Computed values

We ran PBEsol ΔSCF on r2SCAN+rVV10 geometries on a C atom (bonded to H and 2 C, and to Ru of the surface; C-C 1.42 to 1.51 Å, C-surface Ru 2.17 Å) of intact adsorbed thiophene on (0001) face of ruthenium with 25% of its hcp hollows filled by oxygen in a 2×2 superstructure (coverage 0.99 per nm²) (remark: its lab check passed, but had no case like this; partly dissociated, with a bond stretched by over 18%; a bond of the surface opens) and found that its C 1s core-level binding energy relative to E_F (calibrated against one experimental peak) is 283.97 eV.
When gaseous Mo(NtBu)2(NH2)2 (name: diamidobis(tert-butylimido)molybdenum) is calculated with ωB97M-V without VV10//ωB97X-D3(BJ), the dipole moment μ is 1.03 D.
When the reaction TiCp2* → Ti(Cp)* + (Cp)* on Si-terminated C54-TiSi2(111) is calculated with harmonic transition-state theory on optB88-vdW//rev-vdW-DF2 (remark: the same calculation in rev-vdW-DF2 missed its lab check on barriers; DFT didn't follow the whole path), the log10 of the forward rate constant in s⁻¹ at 200 °C is 3.8, the log10 of the forward rate constant in s⁻¹ at 300 °C is 5.3 and the log10 of the forward rate constant in s⁻¹ at 400 °C is 6.4.
When Co_4 cluster on the clean m-HfO2(-111) surface (lowest form found, unreacted with the surface) is calculated with rev-vdW-DF2 (remark: the same calculation in r2SCAN+rVV10 missed its lab check; rests on an intact structure that is metastable against reacting with the surface), the −E_form per atom of the adsorbed cluster, relative to isolated adatoms (positive = stable) is 1.48 eV and the energy to remove one atom from the cluster as an isolated adatom is 1.98 eV.
We ran PBEsol ΔSCF on r2SCAN+rVV10 geometries on an O atom (in C2H4O; bonded to C, and to Si of the surface; accepting an H bond from N) of reacted MeCHO (turned into C2H6NO (with NH2 from the slab, on Si)) on Si3N4(0001) (β phase, NH2: 6.0 nm⁻², NH: 6.0 nm⁻²) (coverage 0.67 per nm²) (remark: its lab check passed, but had no case like this; other products may be lower) and found that its O 1s BE (vs. E_vac of the adsorbate-free surface, one-point calibration to experiment) is 535.42 eV.
When a Zn atom (bonded to 4 O; 2.44 Å from the defect) at interstitial H (charge -1; as a hydroxyl; nearest metals Zn at 2.4 Å, In at 2.5 Å, Zn at 2.5 Å, Zn at 2.9 Å and Ga at 3.1 Å) in InGaZnO4 (amorphous, low density, 4.75 g/cm³) is calculated with LAK on r2SCAN geometries (remark: such values missed their lab check; a learned potential made the glass; metals trap two of the electrons, and in HSE06 such forms are almost never as stable as charge +1; the sign means little, as η is near 1), the C_Q (e²qQ/h) of ⁶⁷Zn is 12.4 MHz.
We ran PBE0-D3(BJ)//ωB97X-D3(BJ) on gaseous Mo(CO)(N2)⁻ (quartet, anion of: carbonyl(dinitrogen)molybdenum) (remark: the doublet is spin-contaminated, so the true gap may differ much; a ground state's spin is unsure) and found that its change in electronic energy from quartet to doublet is 0.43 eV.
We ran RPBE//r2SCAN+rVV10 on the reaction O-H* + Sn(OMe)4 → O-Sn(OMe)3* + MeOH (first ligand exchange) on hydroxylated wurtzite ZnO(0001) with 5.6×10¹⁴ cm⁻² bridging OH groups (1.08 nm² cell) (remark: r2SCAN+rVV10 missed its lab check on barriers; other bonds change too; the polar slab has an unscreened field) and found that its activation barrier from the adsorbed state is 0.18 eV and its energetic span of the reaction path, desorption included (largest rise from any state to a later one) is 0.18 eV.
When interstitial H in non-crystalline In-Ga oxide of metal ratio In:Ga = 3:1 (charge -1, with H bonded to In at 1.77 Å, In at 2.37 Å, and 2.67 Å from the nearest O) is calculated with r2SCAN (remark: a learned potential made the glass; this method's wavenumbers just missed their lab check), the highest harmonic wavenumber of H is 1637 cm^-1 and the Bader atomic charge of H is -0.40 e.
We ran transition-state theory on ωB97M-V//PBE0-D3(BJ) on the gas-phase reaction SiH3(NHtBu) → SiH3(NH2) + Me2C=CH2 (remark: not checked against measurements) and found that its base-10 logarithm of the high-pressure limiting rate constant (in s⁻¹) at 200 °C is -19.1, its base-10 logarithm of the high-pressure limiting rate constant (in s⁻¹) at 300 °C is -13.3 and its base-10 logarithm of the high-pressure limiting rate constant (in s⁻¹) at 400 °C is -9.2.
We ran HSE06 on an O vacancy near the interface of amorphous HfO2 on amorphous InGa3Zn2O8 (0.7 Å into the amorphous InGa3Zn2O8 from interface 2) (remark: one site in one model; shallow levels aren't counted; a lower structure may be missing) and found that its q for E_VBM ≤ E_F ≤ E_CBM in a-InGa3Zn2O8 is 2 e.
When scission of surface-bound CH3NH into surface-bound CH3 and NH on the Al/Ir termination of IrAl(110) is calculated with harmonic transition-state theory on optB88-vdW//rev-vdW-DF2 (remark: the same calculation in rev-vdW-DF2 missed its lab check on barriers; a lower path, on which other bonds change too, may exist), the log10 of the forward rate constant in s⁻¹ at 200 °C is -5.9, the log10 of the forward rate constant in s⁻¹ at 300 °C is -2.4, the log10 of the forward rate constant in s⁻¹ at 400 °C is 0.1 and the log10 of the backward rate constant in site⁻¹ s⁻¹ at 300 °C and unit coverages is -5.4.
We ran r2SCAN on the complex formed by a C antisite on the Si site and an O-on-C substitution in 4H-SiC (4H polytype, charge 0, Cs symmetry, atom: the defect's C, with 3 C as neighbours) and found that its highest single-atom vibrational wavenumber with all other atoms frozen is 758 cm^-1, its Einstein-oscillator wavenumber ν̃_E for one atom vibrating along its second-stiffest axis in an otherwise rigid lattice is 750 cm^-1 and its Einstein wavenumber along the softest principal axis (all other atoms fixed) is 403 cm^-1.
When a pair of neutral Sn and Tl atoms in vacuum (lowest electronic state found, spin-unrestricted) is calculated with scalar-relativistic ωB97M-V (remark: unlike r2SCAN's), the net unpaired electron count at an internuclear distance of 0.6 Å is 3.
We ran RPBE//rev-vdW-DF2 on adsorbed MoO2Cl on Mo(321) (remark: the same calculation in rev-vdW-DF2 missed its lab check on binding energies) and found that its free energy of adsorption with harmonic vibrational contributions at 200 °C and 10 Pa is -3.37 eV, its free energy of adsorption with harmonic vibrational contributions at 300 °C and 10 Pa is -3.07 eV and its free energy of adsorption with harmonic vibrational contributions at 400 °C and 10 Pa is -2.77 eV.
When a pair of neutral Pd and I atoms in vacuum (lowest electronic state found, positive if the I end is positive) is calculated with scalar-relativistic r2SCAN, the μ at 0.35 Å separation is -3.02 D, the μ at 0.4 Å separation is -0.60 D, the μ at 0.45 Å separation is -3.81 D, the μ at 0.5 Å separation is -3.84 D, the μ at 0.6 Å separation is 2.17 D and the μ at 0.7 Å separation is 1.11 D.
We ran PBEsol (partly with r2SCAN force constants) + T-matrix and Boltzmann transport on a Bi-on-Al substitution in wurtzite AlN (charge +2, no free-carrier scattering, 1e20 defects/cm³, averaged over directions) (remark: the same calculation in r2SCAN missed its lab check on dopants that give free carriers; from a small supercell, whose images affect the defect strongly) and found that its κ_L (300 K, defect mass perturbation only) is 109 W/mK.
We ran HSE06 band edges on the r2SCAN+rVV10 line-up on (001)-oriented polar orthorhombic ZrO2 (space group Pca2_1) between short-circuited nitrogen-terminated WN(0001) electrodes (8 cation planes thick, NiAs-type WN strained to fit the film, abrupt single-domain model, polarization counted from cubic fluorite) (remark: this method missed its lab check; the electrode is strained by up to 6.8%; an electrode reconstructed) and found that its electron barrier height for polarization directed away from the interface is 1.75 eV, its Schottky barrier for electrons Φ_Bn (P toward the contact) is 3.39 eV, its φ_Bp at the interface where P points from the electrode into the film is 3.83 eV and its φ_Bp at the interface where P points from the film into the electrode is 2.19 eV.
When the gas-phase reaction MoH2Cp2 + B(OH)(OSiH3)2 → MoH(OB(OSiH3)2)Cp2 + H2 (second reactant: a molecular model of boron's hydroxyl; surface modeled: silica) is calculated with transition-state theory with Eckart tunneling on ωB97M-V//ωB97X-D3(BJ) (remark: not checked against measurements), the log10 of the ratio of reaction rate to collision rate at 100 °C in the high-pressure limit is -29.3, the log10 of the ratio of reaction rate to collision rate at 200 °C in the high-pressure limit is -24.3, the log10 of the ratio of reaction rate to collision rate at 300 °C in the high-pressure limit is -21.1 and the log10 of the ratio of reaction rate to collision rate at 400 °C in the high-pressure limit is -18.8.
When the gas-phase reaction Hf(allyl)(NMe2)3 → Hf(NMe2)3 + allyl is calculated with a collision-limit estimate on ωB97M(2)//PBE0-D3(BJ) (remark: not checked against measurements), the maximum possible log10 k∞ at 200 °C, k∞ in s⁻¹ is -13.2, the maximum possible log10 k∞ at 300 °C, k∞ in s⁻¹ is -7.6 and the maximum possible log10 k∞ at 400 °C, k∞ in s⁻¹ is -3.6.
We ran transition-state theory on r2SCAN+rVV10 on the reaction Ru(tmm)(CO)3 → Ru(tmm)(CO)2* + CO (Ru(tmm)(CO)3 = tricarbonyl(trimethylenemethane)ruthenium) at a full inhibitor layer of acetylacetone (enol) (bound by Hacac + OH* → C5H7O2* + H2O; 3.1 per nm²), less one molecule per cell, on amorphous Ta2O5 with 4.7 OH per nm² (1.27 nm² cell, gas at 10 Pa) (remark: not checked against measurements; an unconfirmed saddle; one patch of a glass that a learned potential made; the slab has a lower form; with estimated vibrations) and found that its Arrhenius parameter E_a for the rate constant from the adsorbed state at 250 °C is 1.64 eV, its log10 A (s⁻¹), reaction from the adsorbed state, 250 °C is 14.2, its log10(k/s⁻¹) from the adsorbed state at 250 °C is -1.7, its log10(k_rev/s⁻¹) at 250 °C is 11.0 and its base-10 logarithm of the reactive sticking coefficient, 250 °C is -11.9.
We ran HSE06 (relaxed in HSE06) on interstitial O in amorphous In-Ga-Zn oxide (In:Ga:Zn = 2:1:3) (at a site where it rests at charge 0 as a peroxide ion, with O bonded to In at 2.15 Å, In at 2.27 Å, and O bonded to Zn at 1.93 Å, Zn at 2.07 Å, Fermi level at the conduction band minimum, against ½O2) (remark: a learned potential made the glass; not checked against measurements, and a related check on crystals missed; one site in one model) and found that its defect formation energy, q = 0 is 0.63 eV, its defect formation energy, q = -1 is 0.44 eV and its defect formation energy, q = -2 is -0.50 eV.
When the gas-phase dissociative electron attachment e⁻ + BH2(NMe3) → BH(NMe3) + H⁻ is calculated with ωB97M-V//ωB97X-D3(BJ) (remark: not checked against measurements; a ground state's spin is unsure), the 0 K thermochemical threshold energy is 3.30 eV.
When HfO2 in the monoclinic P21/c phase with cation-site fractions of 6.25% Al and 3.12% Ce and a compensating O-site vacancy fraction of 1.56% (stress-free, one quasi-random Hf29Al2CeO63 cell) is calculated with LDA (remark: not checked against measurements), the shortest pseudocubic lattice parameter is 5.052 Å, the intermediate axis length of the pseudocubic unit cell is 5.117 Å and the long-axis lattice parameter of the pseudocubic cell is 5.206 Å.